Computed values

Fe2S3 (Cc, monoclinic); r2SCAN; volume: 21.5 Å³ per atom
Mn2Fe2OsF15 (Cc, monoclinic); r²SCAN+U; energy of formation: -2.50 eV per atom
Re3Co (Pm-3n); PBEsol; volume: 13.5 Å³ per atom
Ru2VO6 (Pc, monoclinic); r²SCAN+U; density: 6.30 g/cm³; energy above competing phases: 4 meV/atom; states at Fermi level: 0.28 per eV per atom
Mn3Zn (P4/mmm, tetragonal); r2SCAN; net moment: 0.97 μB per atom
rock-salt ScN (Fm-3m, cubic); r2SCAN; energy of formation: -2.18 eV per atom [measured: formation enthalpy = -68 kcal/mol (298 K)]
CuMgCrTe3 (R3m, rhombohedral); r²SCAN+rVV10; volume: 24.4 Å³ per atom
ordered GeSe0.5S0.5 (Pnma, orthorhombic); rev-vdW-DF2; net moment: 0.00 μB per atom
TiGeNbTe4 (Cm, monoclinic); r²SCAN+rVV10; density: 6.57 g/cm³; energy above competing phases: 182 meV/atom; cohesive energy: 4.13 eV/atom; states at Fermi level: 0.33 per eV per atom
ScHf2O6 (P-62m, hexagonal); r2SCAN; largest atomic moment: 0.18 μB; magnetisation: 0.13 T; size of the spin polarisation at Fermi level: 94 %; lead of parallel spins over the best other order: 6 meV per magnetic atom
AcTiO3 (Pnma, orthorhombic); r²SCAN+U; volume: 13.2 Å³ per atom
YPtTiTe5 (P21/m); r²SCAN+rVV10 (remark: the magnetic order is undecided); largest atomic moment: 1.14 μB; magnetisation: 0.05 T; size of the spin polarisation at Fermi level: 46 %; lead of parallel spins over the best other order: 0.0 meV per magnetic atom
Ti2Mn3Co (P63/mmc, hexagonal); r2SCAN; density: 6.21 g/cm³; cohesive energy: 4.14 eV/atom; states at Fermi level: 0.737 per eV per atom
Sr6Y2Al4O15 (C2); r2SCAN; volume: 14.4 Å³ per atom
Si3B4 (P-1); r2SCAN; energy of formation: 0.01 eV per atom
Ta6GeBi (F4132, cubic); r2SCAN; volume: 18.1 Å³ per atom
Cd3NiCr8S16 (Cmc21, orthorhombic); r2SCAN; energy of formation: -0.97 eV per atom
(100)-oriented CoSi surface (P21/c, monoclinic), non-spin-polarized; r2SCAN; surface energy: 2.07 J/m²
CaGe2Bi2 (P-1); r2SCAN; volume: 29.3 Å³ per atom
Sc2Sn2O5 (P21/c, monoclinic); r²SCAN+rVV10; net moment: 0.00 μB per atom
CuHfTaTe5 (P-1, triclinic); r²SCAN+rVV10; density: 7.34 g/cm³; energy above competing phases: 59 meV/atom; cohesive energy: 4.48 eV/atom; states at Fermi level: 0.18 per eV per atom
NiFeHTeO6 (P21, monoclinic); r²SCANh; volume: 9.8 Å³ per atom
Ba2V5As5 (I4/m, tetragonal); PBEsol; logarithmic mean energy of the phonons that couple: 15.9 meV; London penetration depth without defects: 84 nm; coherence length without defects: 620 nm; product of λ and the phonons' mean square energy: 194 meV²
Li27Cr4N16 (I-43m), double counting: fixed, bands: r2scan, kelvin: 600; r²SCAN+DMFT at 600 K with a fixed double counting, paramagnetic; paramagnet's gap by DMFT: 0.0 eV; paramagnet's largest lasting local moment along one axis by DMFT: 0.67 μB; largest instantaneous local moment along one axis by DMFT: 1.82 μB
CrNb15O13 (P4/mmm, tetragonal); r2SCAN; energy of formation: -1.97 eV per atom
Sb2TeS2O14 (C2/m, monoclinic); HSE06; calculated band gap: 3.36 eV
(021)-oriented Mn2VO5 surface (C2/c, monoclinic); r2SCAN (remark: may be polar); surface energy: 0.81 J/m²
AsF (P21, monoclinic); r²SCAN+rVV10; density: 4.27 g/cm³; energy above competing phases: 11 meV/atom; cohesive energy: 3.49 eV/atom
CuMgNiCoSe4 (P4/nmm, tetragonal); r²SCAN+rVV10; energy of formation: -0.47 eV per atom
B2S3 (C2, monoclinic); r2SCAN; energy of formation: -0.46 eV per atom [measured: B2S3 (phase not stated): formation enthalpy = -240.6 kJ/mol (298 K)]
Rb2CuVO4 (C2/c, monoclinic); r2SCAN; net moment: 0.00 μB per atom
Ag2ZnRuO4 (C2/m); r2SCAN; energy of formation: -0.90 eV per atom